reaction Mo(PhEt)2* → Mo(cyclo[C(CHCH3)CHCHCHCHCH])(PhEt)* + H* on Mo(321) precovered with 0.6 PhEt per nm², 1.67 nm² cell, PhEt: ethylbenzene by harmonic transition-state theory on rev-vdW-DF2 (remark: this method missed its lab check on clean surfaces' barriers; any barrier to entering the layer is left out; may be too fast, as any rise to the separated fragments isn't counted) => log10 of the reactive sticking coefficient at 300 °C, neglecting site blocking by the layer 0.0